[HSE06] Al2As3B4PSb2 (space group Cm, #8), -3% uniaxial strain parallel to [010]: calculated smallest direct gap = 0.862 eV, hole mass (harmonic mean over directions) = 0.269 m_e, energy relative to the unstrained cell = 10.15 meV/atom, uniaxial stress, positive in tension = -6.254 GPa
[PBEsol] RhCo6 (space group C2/m), +0.5% biaxial strain in the (001) plane: density of states within about 0.2 eV of the Fermi level = 1.252 states/eV per atom, spin polarisation near the Fermi level = -51.97 %, largest spin moment on one atom = 1.690 μB, energy relative to the unstrained cell = 0.654 meV/atom, mean in-plane stress, positive in tension = 2.171 GPa